DFT results

Task: estimate the DFT (PBEsol) result for a sheet of VS2 (vanadium sulfide) (in-plane uniaxial ε = +0.75%, ⊥ shortest lattice translation).
Answer: work function 5.48 eV